First-principles data

| formula | symmetry | system | method | remark | result |
|---|---|---|---|---|---|
| low-density amorphous InGaZnO4 (5.53 g/cm³) | - | In atom (neighbours O at 2.07, 2.09, 2.14 and 2.27 Å; H at 1.98 Å; nearest metal Zn at 3.17 Å; 1.98 Å from the defect) at an O vacancy with one H 2.6 Å away (charge -1; as H on metal; the missing O was bonded to 2 In and 1 Zn; the metals nearest to the vacant site are In at 1.5 Å, In at 1.9 Å, Zn at 3.3 Å, Zn at 3.4 Å and Zn at 3.5 Å) | HSE06 ΔSCF on r2SCAN geometries | not checked against measurements; a learned potential made the glass; the structure isn't a minimum in HSE06; metals trap two of the electrons, and in HSE06 such forms are almost never as stable as charge +1; without the cell's charged background, about 0.2 eV higher per unit of positive charge | In 3d binding energy relative to the average for indium in the defect-free film 0.05 eV |
| amorphous In-Ga-Zn-O (In:Ga:Zn = 2:3:1) | - | In atom (with a share of the trapped electrons; neighbours O at 2.05, 2.13 and 2.18 Å; nearest metal Ga at 2.58 Å; 2.48 Å from the defect) at an O vacancy holding one H (charge -1; as H on metal; the missing O was bonded to 3 In; nearest metals In at 1.8 Å, In at 2.3 Å, In at 2.5 Å, Zn at 2.9 Å and Ga at 3.0 Å) | r2SCAN ΔSCF | not checked against measurements; a learned potential made the glass; metals trap two of the electrons, and in HSE06 such forms are almost never as stable as charge +1; without the cell's charged background, about 0.2 eV higher per unit of positive charge | In 3d binding energy relative to the average for indium in the defect-free film -0.48 eV |
| a-In-Zn-O (cation ratio In:Zn = 1:1) | - | In atom (neighbours O at 2.13, 2.14, 2.19, 2.23 and 2.29 Å; H at 1.95 Å; nearest metal Zn at 3.12 Å; 1.94 Å from the defect) at an O vacancy holding two H (charge 0; as two H on metals; the missing O was bonded to 3 In; nearest metals In at 1.9 Å, In at 2.3 Å, In at 2.4 Å, Zn at 3.2 Å and Zn at 3.3 Å) | HSE06 ΔSCF on r2SCAN geometries | not checked against measurements; a learned potential made the glass; includes a lasting rearrangement of the glass | In 3d binding energy relative to the average for indium in the defect-free film -0.12 eV |
| amorphous In-Ga-Zn-O (In:Ga:Zn = 2:1:3) | - | In atom (neighbours O at 2.10, 2.14, 2.15 and 2.20 Å; H at 1.84 Å; nearest metal Zn at 3.00 Å; 1.84 Å from the defect) at interstitial H (charge -1; as H on metal; nearest metals In at 1.8 Å, Ga at 1.9 Å, Zn at 2.5 Å, Zn at 3.2 Å and In at 3.3 Å) | LAK ΔSCF on r2SCAN geometries | not checked against measurements; a learned potential made the glass; usually not the lowest form at this charge; includes a lasting rearrangement of the glass; without the cell's charged background, about 0.2 eV higher per unit of positive charge | In 3d binding energy relative to the average for indium in the defect-free film 0.00 eV |
| amorphous In-Ga-Zn-O (In:Ga:Zn = 4:1:1) | - | In atom (with a share of the trapped electrons; neighbours O at 2.17, 2.18, 2.20 and 2.26 Å; H at 2.12 Å; nearest metal In at 2.69 Å; 1.79 Å from the defect) at an O vacancy holding one H (charge -1; as H on metal; the missing O was bonded to 4 In; nearest metals In at 1.8 Å, In at 2.1 Å, In at 2.5 Å, In at 2.5 Å and Ga at 3.4 Å) | HSE06 ΔSCF on r2SCAN geometries | not checked against measurements; a learned potential made the glass; it may ionize in a larger cell; metals trap two of the electrons, and in HSE06 such forms are almost never as stable as charge +1; without the cell's charged background, about 0.2 eV higher per unit of positive charge | In 3d binding energy relative to the average for indium in the defect-free film -0.06 eV |
| zinc-blende InP | #216 | interstitial P, charge +3, atom: In with 4 P at 2.54 to 2.83 Å, 5.2 Å from the defect | PBEsol ΔSCF on r2SCAN geometries | such values missed their lab check, which had only other elements; one k-point can split like atoms by about 0.3 eV; less sure, as charge may have moved towards the hole | In 3d core-level shift relative to the perfect crystal 0.69 eV |
| amorphous In-Ga-Zn-O (In:Ga:Zn = 1:2:1) | - | In atom (with a share of the trapped electrons; neighbours O at 2.04, 2.17 and 2.20 Å; nearest metal Ga at 2.85 Å; 1.79 Å from the defect) at an O vacancy (charge 0; the missing O was bonded to 1 In, 1 Ga and 1 Zn; nearest metals Ga at 1.7 Å, In at 1.8 Å, Zn at 1.9 Å, Ga at 3.7 Å and In at 4.0 Å) | HSE06 ΔSCF on r2SCAN geometries | not checked against measurements; a learned potential made the glass | In 3d binding energy relative to the average for indium in the defect-free film -0.16 eV |
| a-In-Ga-O (cation ratio In:Ga = 3:1) | - | In atom (neighbours O at 2.13, 2.16, 2.19, 2.21 and 2.28 Å; H at 1.97 Å; nearest metal In at 3.23 Å; 1.97 Å from the defect) at an O vacancy holding one H (charge +1; as H on metal; the missing O was bonded to 4 In; nearest metals In at 2.2 Å, In at 2.3 Å, In at 2.3 Å, In at 2.4 Å and In at 3.6 Å) | HSE06 ΔSCF on r2SCAN geometries | not checked against measurements; a learned potential made the glass; without the cell's charged background, about 0.2 eV higher per unit of positive charge | In 3d binding energy relative to the average for indium in the defect-free film 0.26 eV |
| amorphous In-Ga-Zn-O (In:Ga:Zn = 3:1:1) | - | In atom (with a share of the trapped electrons; neighbours O at 2.09, 2.14 and 2.15 Å; nearest metal In at 2.89 Å; 2.1 Å from the defect) at an O vacancy holding one H (charge -1; as H on metal; the missing O was bonded to 4 In; nearest metals In at 2.1 Å, In at 2.1 Å, In at 2.5 Å, In at 2.6 Å and In at 2.8 Å) | r2SCAN ΔSCF | not checked against measurements; a learned potential made the glass; it may ionize in a larger cell; metals trap two of the electrons, and in HSE06 such forms are almost never as stable as charge +1; without the cell's charged background, about 0.2 eV higher per unit of positive charge | In 3d binding energy relative to the average for indium in the defect-free film -0.86 eV |
| a-In-Ga-O (cation ratio In:Ga = 1:5) | - | In atom (neighbours O at 2.05, 2.11, 2.14, 2.14, 2.25 and 2.48 Å; nearest metal Ga at 3.11 Å), defect-free quenched configuration #6 | r2SCAN ΔSCF | not checked against measurements; a learned potential made the glass | In 3d binding energy relative to the average for indium in the defect-free film 0.05 eV |
| amorphous In-Ga-Zn-O (In:Ga:Zn = 1:3:6) | - | In atom (with a share of the trapped electrons; neighbours O at 2.21, 2.24, 2.36 and 2.37 Å; nearest metal In at 3.07 Å; 2.1 Å from the defect) at an O vacancy holding one H (charge -1; as H on metal; the missing O was bonded to 3 In and 1 Zn; nearest metals In at 2.1 Å, Zn at 2.3 Å, In at 2.4 Å, In at 2.4 Å and In at 3.1 Å) | LAK ΔSCF on r2SCAN geometries | not checked against measurements; a learned potential made the glass; it may ionize in a larger cell; metals trap two of the electrons, and in HSE06 such forms are almost never as stable as charge +1; without the cell's charged background, about 0.2 eV higher per unit of positive charge | In 3d binding energy relative to the average for indium in the defect-free film -0.69 eV |
| a-Al2O3 on a-In3GaZn2O8 | - | In atom (bonded to 4 O at 2.06 to 2.22 Å and 1 N at 2.16 Å; bonded to the added N; 6.4 Å into the amorphous In3GaZn2O8 from the interface) at an O vacancy with added N (charge -1; 6.8 Å into the amorphous In3GaZn2O8 from the interface) in a stack | r2SCAN ΔSCF on HSE06 geometries | atoms' shifts narrowly missed their lab check; one small model of the interface; includes a wider rearrangement of the stack | In 3d core-electron binding energy shift (ΔCEBE), zeroed at the interior average of the amorphous In3GaZn2O8 film without the defect -0.61 eV |